Simulation summary

tetragonal PdZn$_{3}$ (#139), (100) facet, d$_{slab}$ = 9.2 Å
functional: r2SCAN
average nearest-neighbor distance: 2.611 Å
film thickness measured between the outermost atomic centers: 7.495 Å
smallest interatomic separation: 2.546 Å

trigonal CGe$_{4}$Sn$_{3}$ (#156)
functional: HSE06
DOS near E$_{F}$ (about ±0.4 eV): 0.097 states/eV per atom

rhombohedral C$_{4}$NbTa$_{2}$V (#166), Cr$_{Nb}$, substitution level 1/4
functional: r²SCAN+rVV10
remark: doubtful: the cells may be in different spin or electronic states, so their differences needn't come from the stated change
substitution energy E$_{sub}$: 1.47 eV

ScW (P4/nmm)
functional: SOGGA
DOS near E$_{F}$ (about ±0.2 eV): 0.844 states/eV per atom
average v$_{F}$: 3.148 10⁵ m/s

Mo2Co2Ni3Si8 (R3m), As substituting for Si (site 6 of 8), 1 in 24
functional: r2SCAN
substitution energy E$_{sub}$: 0.35 eV

tetragonal NiPtTiZn (#119), neutral Ti$_{Zn}$, 32-atom supercell, referenced to the pure elements
functional: PBEsol
ΔE$_{f}$: 0.31 eV

Ti3Si4C7 (R3m), Ge substituting for C (site 3 of 7), 3.57% Ge
functional: HSEsol
calculated widest band gap in the vicinity of the Fermi level: 0.289 eV
calculated E$_{LUMO}$ − E$_{HOMO}$: 0.289 eV

Pd6Sb2P (P-62m), (10-10) surface, 18.0 Å film
functional: SCAN+rVV10
work function φ: 4.75 eV

rhombohedral Mg$_{3}$Rh$_{4}$Ti (#166), (11$\bar{2}$0) facet, d$_{slab}$ = 10.9 Å
functional: HSE06
DOS near E$_{F}$ (about ±0.2 eV): 0.317 states/eV per atom

2H-chromium disulfide, neutral Vac$_{S}$, 24-atom supercell
functional: r²SCAN+rVV10
remark: doubtful: the moment doesn't fit the electron count, so bands are partly filled on this k-mesh
total spin magnetic moment of the cell: 4.125 μB
highest spin moment of any atom: 1.765 μB

trigonal HfPtTe$_{8}$Zr$_{2}$ (#156), Sb$_{Te}$ (site 3 of 8), substitution level 1/32
functional: HSE06+D3(BJ)
DOS near E$_{F}$ (about ±0.4 eV): 0.195 states/eV per atom

cubic CoNbO$_{6}$Sr$_{2}$ (#225), neutral Co$_{Nb}$, 40-atom supercell
functional: r²SCAN+rVV10
total spin magnetic moment of the cell: 10 μB
highest spin moment of any atom: 3.196 μB